Calculated properties

crystal & symmetry & system & theory & remark & result & lab value \\
\hline
C₄H₄BBr & P2₁2₁2 & - & r2SCAN+D4 & - & volume 13.9 Å³/atom & - \\
Ge3SiO8 & Immm & - & r2SCAN, without spin-orbit coupling, over all directions & - & mean electron effective mass 0.32 m_e & - \\
LuBiAlTe₃ & P3̄m1 & - & HSE06 with spin-orbit coupling & - & band gap by HSE06 with spin-orbit coupling 0.35 eV; topological band gap by HSE06 0.35 eV & - \\
TiTaRe2 & R-3m & (11-26) surface & GGA-PBEsol & - & work function 4.07 eV & - \\
BaPd₅Sb₄ & C2/m & - & r²SCAN & - & shear modulus 16 GPa; Young's modulus 45 GPa & - \\
Mg₃Ru₃Al₂B₁₆ & P6̄2m & - & r2SCAN+rVV10 & - & density 4.58 g/cm³; energy above competing phases 47 meV/atom; cohesive energy 5.81 eV/atom; states at Fermi level 0.20 per eV per atom & - \\
chalcopyrite cadmium silicon diarsenide & I4̄2d & - & HSEsol, of the electrons alone, at long wavelengths & - & birefringence 0.017; refractive index 3.268 & - \\
Zn2GeP2Se & I-4m2 & temperature: 300 & Boltzmann equation in r2SCAN & - & mean lattice thermal conductivity in r2SCAN at 300 K 20.8 W/(m K); lattice thermal conductivity in its worst direction at 300 K by the Boltzmann equation in r2SCAN 14.37 W/(m K); ratio of the best direction's lattice thermal conductivity to the worst's at 300 K by the Boltzmann equation in r2SCAN 1.67; mean width of the phonons, as a share of their frequency, at 300 K by the Boltzmann equation in r2SCAN 0.72 %; share of the lattice thermal conductivity that is tunnelling between modes at 300 K by the Boltzmann equation in r2SCAN 0.37 % & - \\
NbP₂S₈ & P4̄n2 & - & perturbation theory (r2SCAN) & - & electronic permittivity, as AMSET was given it 4.9 & - \\
Ca₆PbN₂Se & Fm3̄m & temperature: 600, bands: hse06, carriers: holes, doping: 19 & AMSET without the carriers' screening of phonons (r2SCAN's bands fitted to HSE06's, with spin-orbit coupling) & - & Seebeck coefficient with 10¹⁹ holes per cm³ at 600 K by AMSET 242 μV/K; peak power factor with holes at 600 K by AMSET 5.0 μW/(cm K²); peak power factor with holes at 600 K by AMSET along the best axis 5.0 μW/(cm K²); ratio of the best axis's peak power factor with holes at 600 K by AMSET to the worst axis's at that doping 1.0; peak figure of merit with holes at 600 K for an assumed lattice 0.25 & - \\
IrSbAs & P21/c & temperature: 600, bands: hse06, carriers: holes, doping: 19 & strained cells' stresses (r2SCAN+rVV10) & - & longitudinal modulus, as AMSET was given it 287 GPa & - \\
CsNdCuTe₃(100) surface & Cmcm & - & r2SCAN+rVV10 & - & surface energy 0.36 J/m2 & - \\
Fe₈Os₈Al₂₈Si₃ & P2 & - & r²SCAN & - & formation energy -0.38 eV/atom & - \\
LaMgZnNbN₄ & I4̄ & - & r²SCAN & - & shear modulus 51 GPa; Young's modulus 134 GPa & - \\
FeCo3Ga4 & P4/mmm & - & r2SCAN, with independent particles & - & film's extinction coefficient k at 365 nm 1.96; film's refractive index n at 365 nm 2.50 & - \\
BaCd₂Sb₂ & Pnma & - & r²SCAN & - & density 6.26 g/cm³; energy above competing phases 26 meV/atom; cohesive energy 2.53 eV/atom & - \\
K₂BaSnTe₄ & P2₁/c & temperature: 300 & Boltzmann equation in PET-MAD, on a structure that the potential relaxed and DFT didn't & - & mean width of the phonons, as a share of their frequency, at 300 K by the Boltzmann equation in a learned potential 20.79 % & - \\
HgAsO₂ & P2₁/c & - & Meep, on r2SCAN+rVV10 with the gap of HSE06 & - & wire-grid extinction ratio at 193 nm 27.5 dB; wire-grid transmittance at 193 nm 28 % & - \\
pyrite-type rhodium ditelluride(201) surface & - & - & r2SCAN+rVV10 & - & work function 4.79 eV & - \\
LaCoN & P42/mmc & double counting: following, bands: r2scan, kelvin: 600 & r2SCAN+DMFT at 600 K & with mostly assumed scattering & paramagnet's electronic thermal conductivity at 600 K by DMFT 15.4 W/(m K) & - \\
Sb4TeS5 & Pmn21 & - & r2SCAN+D4, without spin-orbit coupling, over all directions & - & mean electron effective mass 0.51 m_e & - \\
beta-sodium metagallate & - & - & r²SCAN & - & net magnetic moment 0.00 μB/atom & - \\
ZrMo₄O₁₄ & P1̄ & - & rev-vdW-DF2 & - & formation energy -2.26 eV/atom & - \\
B1 lead monosulfide & - & - & HSEsol & - & formation energy -0.56 eV/atom & formation enthalpy = -100.4 kJ/mol (298 K) \\